Simulation summary

According to rev-vdW-DF2//r2SCAN+rVV10, the etch step (*Ge)GeBr3 → *GeBr + GeBr2(g) (GeBr2 leaving; once the site has reacted with 2 Br2) on Ge(100)-(2×1):Br with one Br per dimer atom (computational cell spanning 1.28 nm² in the surface plane) (remark: not checked against measurements; includes the strain of a crowded layer; may include the relief of strain in an etched pit; other bonds change too) has an energy change to the adsorbed products prior to desorption of -0.86 eV.

At the hybrid DFT (HSE06) level, As(P)-V(P) in 3C-GaP (at the global minimum of its migration energy profile) (remark: a rival form or path lies close; not checked against measurements) shows a relaxation volume (charge state -1, electron reservoir at the VBM) of -16.3 Å³ and a relaxation volume in charge state -1 with the Fermi level at the conduction band minimum of -13.1 Å³.

At the RPBE-D3//r2SCAN+rVV10 level, MoCl5 adsorption on Si(100)-2×1 with a single F on each atom of every dimer (undissociated, 0.85 molecules/nm²) (remark: not checked against measurements; at best metastable, as a reacted form is lower in r2SCAN+rVV10) shows a binding energy to the surface (negative if bound) of -0.32 eV.

At the hybrid DFT (HSE06) level, a Si(Cd) center in Mg3CdTe4 (P-43m, #215) (ordered phase of the alloy) shows a q_max (stable charge states) of 2 e.

At the harmonic transition-state theory on RPBE//rev-vdW-DF2 level, SiHI2* → SiI2* + H* on Si/Ti-terminated Ti5Si3(0001) (remark: the program warned about an electronic state) shows a log10(k_f/s⁻¹) at 200 °C of 8.6, a log10(k_f/s⁻¹) at 300 °C of 9.4, a log10(k_f/s⁻¹) at 400 °C of 10.0 and a log10 of the reverse rate constant in s⁻¹ at 300 °C, per site at unit coverages of 1.7.

According to transition-state theory on HSE06-D3(BJ)//r2SCAN+rVV10, the reaction O-V(NMe2)3* → O-VH(NMe2)2* + MeN=CH2 (β-hydride elimination; following O-H* + V(NMe2)4 → O-V(NMe2)3* + HNMe2; the grafted V is bonded to one O of the surface) on α-cristobalite SiO2(101) with 4.9 single silanols per nm² (1.63 nm² cell) (remark: not checked against measurements; the products lie above the transition state; the reference surface isn't in its lowest form) has a log₁₀ of the first-order rate constant for crossing the barrier from the start of the path, in s⁻¹, at 100 °C of -17.9, a log₁₀ of the first-order rate constant for crossing the barrier from the start of the path, in s⁻¹, at 200 °C of -11.4, a log₁₀ of the first-order rate constant for crossing the barrier from the start of the path, in s⁻¹, at 300 °C of -7.2 and a log₁₀ of the first-order rate constant for crossing the barrier from the start of the path, in s⁻¹, at 400 °C of -4.3.

According to DFT (r2SCAN), an In dangling bond (backed by two As and one O) with added OH near the interface of Al2O3 on In-terminated InAs(001) (in the InAs layer, 0.5 Å from its lower cation-terminated (001) boundary with Al2O3 (interface 2)) (remark: one site in one model; a nearby site is lower; a lower state of another sort isn't counted; the site was built around H, so may be tight; a lower structure may be missing; the passivant also bonds to other atoms; not checked against measurements) has a passivation ΔE referenced to molecular O2 and H2, midgap Fermi level of InAs, negative if exothermic of -2.80 eV and a passivation reaction energy (negative if exothermic) from H2O, releasing 1/2 H2, Fermi level at mid-gap of InAs of -0.32 eV.

According to DD-PBE0 on HSE06 geometries, Mg(Al)-V(N) in 2H-AlN (charge -1, spin 1/2, about Cs symmetry, nucleus: Al with 3 N at 1.90 to 1.94 Å, 3.12 Å from the atom with the most spin, mean of 2 alike) (remark: the isotropic part lacks core polarization) has an a_iso(²⁷Al) of 90.0 MHz and an axial part b of the aluminum-27 hyperfine interaction (A∥ = A_iso + 2b) of 11.7 MHz.

At the rev-vdW-DF2//r2SCAN+rVV10 level, the removal of one surface atom as AgO(g) on initially bare Ag(100), after adsorbing 9.0 O per nm² (1.33 nm² cell) (remark: not checked against measurements; a rebuilt layer, which a real surface needn't reach; an upper bound) shows an energy cost of removal at the easiest site found, with any ligands abstracted from the surface of 4.75 eV.

According to LAK ΔSCF on r2SCAN geometries, an O atom (of a hydroxyl; neighbours Ga at 1.87 Å (which has 4 O), Ga at 2.15 Å (5 O), In at 2.34 Å (6 O); H at 0.995 Å; 1.0 Å from the defect) at interstitial H (charge +1; as a hydroxyl; nearest metals Ga at 2.2 Å, Zn at 2.4 Å, Ga at 2.7 Å, In at 2.8 Å and In at 2.9 Å) in In-Ga-Zn oxide (amorphous, 1:4:1 metal atomic ratio) (remark: a learned potential made the glass; without the cell's charged background, about 0.2 eV higher per unit of positive charge) has an O 1s XPS binding energy shift vs. the mean over O atoms in the defect-free film of 1.71 eV.

According to HISS, nitrogen vacancy (V_N) in the vicinity of the Al2O3/Al0.25Ga0.75N(0001) interface (in the Al0.25Ga0.75N, 1.5 Å away from interface 1 with Al2O3, gallium face (0001)) (remark: one site in one model; a metastable level in HSE06; the defect moves or rebonds away from this site; includes a wider rearrangement of the stack; a lower state of another sort isn't counted; an unsure charge correction; the same calculation in HSE06 missed its lab check) has a +3/+2 trap level above the Al0.25Ga0.75N valence band edge of 2.71 eV.

According to r2SCAN+rVV10, a top Pd atom (originally bonded to 4 Cl) carrying 2 H (the surface has 2 Cl fewer) on α-PdCl2(110) (simulation cell with a 1.55 nm² cross-section parallel to the surface) (remark: a state may be metastable) has a Bader charge q of the palladium atom of 0.53 e, a Σq_Bader over the ligands of -0.26 e, an outward atomic displacement of Pd of -0.10 Å, a shortest bond length between the Pd atom and the surface of 2.28 Å and a number of bonds still linking the Pd atom to the surface of 2.

At the DFT (r2SCAN) level, an O atom (bonded to 2 Ga and 1 Zn; 3.57 Å from the defect) at interstitial H (charge -1; as H on metal; nearest metals Ga at 1.7 Å, Zn at 1.7 Å, Ga at 3.0 Å, Ga at 3.1 Å and Ga at 3.2 Å) in amorphous Ga-Zn-O with Ga:Zn = 5:1 (remark: not checked against measurements; a learned potential made the glass; usually not the lowest form at this charge; includes a lasting rearrangement of the glass; without the cell's charged background, about 0.2 eV higher per unit of positive charge; with the core hole its sign may differ) shows an O 1s binding energy shift without final-state effects, relative to the O average in the defect-free film of -0.22 eV and an initial-state O 1s core-level binding energy shift relative to the same atom in the defect-free structure of -0.03 eV.

According to harmonic transition-state theory on RPBE//rev-vdW-DF2, the surface reaction MoBr4(ads) + B(ads) → MoBr3(ads) + BBr(ads) on Mo(110) bearing 23.2 preadsorbed B per nm² (1.12 nm² of surface per periodic cell) (remark: the path may rise further; only an estimate, as no saddle converged; may be too fast, as any rise to the separated fragments isn't counted) has a log10(k_f/s⁻¹) at 200 °C, per site at unit coverages of 4.4, a log10(k_f/s⁻¹) at 300 °C, per site at unit coverages of 5.8 and a log10(k_f/s⁻¹) at 400 °C, per site at unit coverages of 6.7.

At the PBEsol ΔSCF on r2SCAN+rVV10 geometries level, an N atom (in C8H24N4Ta; bonded to 2 C and Ta; N-C 1.45 to 1.46 Å, N-Ta 2.01 Å) of reacted Ta(NMe2)5 (split into C8H24N4Ta (on Al and Ru), C2H5N (on Al and Ru) and H (on Ru)) on pristine RuAl(110) (surface coverage 1.00 nm⁻²) (remark: not checked against measurements; other products may be lower) shows a core-level N 1s binding-energy shift (relative to N bonded to 2 C and Ta in gaseous Ta(NMe2)5, a mean over 5 such atoms, after adding the adsorbate-free surface's work function) of 0.29 eV.

According to HSE06 ΔSCF on r2SCAN geometries, an O atom (neighbours Ga at 1.78 Å (which has 4 O), In at 2.05 Å (5 O), In at 2.18 Å (6 O)) in amorphous In-Ga-Zn oxide (In:Ga:Zn = 2:3:1) (defect-free, quenched sample 5) (remark: not checked against measurements; a learned potential made the glass) has an O 1s XPS binding energy shift vs. the mean over O atoms in the defect-free film of -0.13 eV.

According to optB86b-vdW, monolayer H-WTe2 on a polar α-In2Se3-type Ga2S3 monolayer (1×1 on 1×1 cells, the polar layer strained to fit, the polar layer's dipole towards H-WTe2, which lies on its fourfold side) (remark: not checked against measurements) has a valence band offset (H-WTe2's edge minus the polar layer's) of 0.400 eV, a valence band edge of H-WTe2 relative to the vacuum below the polar layer of -6.361 eV, a conduction band offset (H-WTe2's edge minus the polar layer's) of -0.091 eV and a conduction band edge of H-WTe2 relative to the vacuum below the polar layer of -5.207 eV.

At the HISS level, Ru on Si's site in 3C-SiC (F-43m) (net spin 1 μB at charge +1 and 0 μB at charge 0) (remark: this method missed its lab check) shows a (1+/0) donor level above the valence band of 0.98 eV and a (1+/0) donor level below the conduction band of 1.77 eV.

According to hybrid DFT (HSE06), Si(Al)-V(As) in zinc-blende AlAs (lowest-energy configuration for each charge state) (remark: it may have changed its form; not checked against measurements) has a ΔE_f at -2% biaxial strain in the (001) plane, lowest-energy defect orientation, q = 0 of -604 meV and a ΔE_form (-1% strain, uniaxial stress ∥ [110], q = 0, most stable orientation) of -163 meV.

At the G0W0@ωB97X-D3(BJ)//ωB97X-D3(BJ) level, gaseous RuF2Cl (name: chlorodifluororuthenium) (remark: not checked against measurements) shows an electron binding energy of occupied level 1, numbered downward from the highest with degenerate levels taken together of 10.4 eV, an electron binding energy of occupied level 2, numbered downward from the highest with degenerate levels taken together of 11.0 eV, an electron binding energy of occupied level 3, numbered downward from the highest with degenerate levels taken together of 11.1 eV, an electron binding energy of occupied level 4, numbered downward from the highest with degenerate levels taken together of 11.8 eV, an electron binding energy of occupied level 5, numbered downward from the highest with degenerate levels taken together of 12.0 eV and an electron binding energy of occupied level 6, numbered downward from the highest with degenerate levels taken together of 12.1 eV.

According to PW6B95-D3(BJ)//ωB97X-D3(BJ), SiH2I2 + CH3C(O)OH → SiHI2OC(CH3)(O) + H2 (gas-phase protonolysis) has an enthalpy change of the reaction at 298 K of -73.3 kJ mol⁻¹.

According to RPBE//rev-vdW-DF2, the reaction SiCl4* → SiCl3* + Cl* on Si-terminated PtSi(011) (axes b < a < c) precovered with 3.8 CH3 per nm² (1.58 nm² cell) (remark: the saddle is mainly another motion than the bond's breaking; it binds differently on the clean surface) has an E_TS(covered) − E_TS(clean), both relative to the gas phase of 0.07 eV.

According to DFT (r2SCAN), N on O's site next to Si on Hf's site in HfO2 (Pca21) (charge -1, at a 4-fold site of O, C1 symmetry, local vibrational mode: the 3rd highest of 3) (remark: the structure may be metastable in r2SCAN; may lie within the host's longitudinal optical band) has a fraction of the mode's kinetic energy localized on the defect's N atom of 0.21, a fraction of the mode's kinetic energy localized on the defect's Si atom of 0.20, a modal KE fraction (O neighbour, 1.67 Å from defect Si) of 0.12, a modal KE fraction (O neighbour, 1.68 Å from defect Si) of 0.10, a fraction of the mode's kinetic energy on a nearby O atom of 0.08 and a modal KE fraction (O neighbour, 1.71 Å from defect Si) of 0.03.

At the HSE06 on r2SCAN geometries level, an O atom (bonded to 2 In and 2 Ga at 1.90 to 2.33 Å) in amorphous In-Ga-O with In:Ga = 2:1 (pristine structure from quench run 8) (remark: such values missed their lab check; a learned potential made the glass) shows a C_Q(¹⁷O) of -2.08 MHz.

At the r2SCAN molecular dynamics level, the recoil ejection of TiO from the surface of initially clean TiN(100) surface with O added to a coverage of 8.4 × 10¹⁴ cm⁻² (one trajectory at a recoil energy of 16.47 eV, collective outward-normal kick to TiO including bridging ligands, 1 Ti-N, 3 Ti-O and 1 O-Ti surface bonds, Ti 0.25 Å below the highest atom, 0.71 nm² cell, 0 K) shows an increase in potential energy at t = 79.26 fs of 11.36 eV, an increase in potential energy at t = 100.94 fs of 11.59 eV and an increase in potential energy at t = 126.43 fs of 12.20 eV.

At the r2SCAN+rVV10 level, initially unpassivated rhodium (100) surface with fluorine adsorbed to an areal density of 13.9 atoms/nm² (simulation cell with a 1.15 nm² cross-section parallel to the surface) (remark: its electronic state is in doubt) shows an avg. Bader partial charge, added F on 2 Rh of -0.55 e and a mean F-Rh bond length for added fluorine bonded to 2 Rh of 2.030 Å.

At the PBEsol ΔSCF on r2SCAN+rVV10 geometries level, a C atom (in C3CoNO4; bonded to O, and to O and Ir of the surface) of reacted Co(CO)3(NO) (split into C2CoNO3 (on Ir) and CO (on Ir and O)) on (111) surface of iridium with 25% of its fcc hollows occupied by oxygen in a 2×2 superstructure (surface coverage 0.98 nm⁻²) (remark: not checked against measurements; other products may be lower) shows a C 1s BE shift (adsorbate-free surface WF added, ref. C bound to O and Co in Co(CO)3(NO) gas) of -1.51 eV.

According to hybrid DFT (HSE06), N(O)-V(In) in InGaZnO4 (P2/m, #10) (Ga and Zn ordered in rows, charge +1, spin 1/2, on the In site with 6 O at a mean 2.19 Å and the O site with 1 Ga and 3 In at a mean 2.15 Å, about C1 symmetry, nucleus: Ga with 5 O at 1.86 to 2.11 Å, 2.95 Å from the atom with the most spin) (remark: the isotropic part lacks core polarization) has a ⁶⁹Ga isotropic hyperfine coupling of 22.9 MHz and an anisotropic part (A∥ − a_iso)/2 of the ⁶⁹Ga hyperfine interaction of 1.74 MHz.

According to hybrid DFT (HSE06), a Zn(i) center in wurtzite GaN (neutral charge state) has a nearest-neighbor Zn–N distance of 1.99 Å, a spring constant for stretching between zinc and the closest nitrogen atom of 7.8 eV/Å², a distance from Zn to each of its 2nd to 3rd closest N neighbors of 2.15 Å, a bond-stretching force constant between zinc and each of its 2nd to 3rd closest nitrogen atoms of 2.9 eV/Å², a nearest-neighbor Zn–Ga distance of 2.20 Å and a spring constant for stretching between zinc and the closest gallium atom of 13.3 eV/Å².

According to rev-vdW-DF2, an ordered monolayer of the phosphonic acid C6H7O3P (R-PO(OH)2 → RPO3* + H2, R = phenyl) on unmodified aluminum (111) (coverage 4.15 molecules nm⁻², 2 per surface cell) (remark: not checked against measurements) has a substrate work function before coating of 4.23 eV.

According to DFT (LDA), antipolar o-Hf0.5Zr0.5O2 (Pbca) with 6.25% Pr cation substitution compensated by 1.56% vacancies on the O sublattice (unstressed, disorder represented by a single Hf15Zr15Pr2O63 quasirandom cell) (remark: not checked against measurements; 4f levels left out) has a computed E_g (counting any defect levels) of 3.5 eV.

According to HSE06 ΔSCF on r2SCAN geometries, Sc on Hf's site next to Sr on Hf's site in HfZrO4 (Pc) (polar orthorhombic phase, Hf and Zr in alternate (001) planes, charge -1, atom: Sc with 8 O at 2.00 to 2.71 Å, part of the defect) (remark: such values missed their lab check, which had only other elements) has a ΔE_B(Sc 2p) relative to Sc_Hf (q = -1) of 0.02 eV.